Calculations on Ti2Cu3Al (Cmmm) with PBEsol yield a lowest optical phonon at the zone centre (negative if imaginary) of 69.92 cm⁻¹.